First-principles data

## Ca6AlPbO2 [Fm-3m]
LAK results
remark: doubtful: it includes the strain energy of another functional's geometry
mixing energy relative to Ca3AlO and Ca3PbO in the Pm-3m structure: 8.428 meV/atom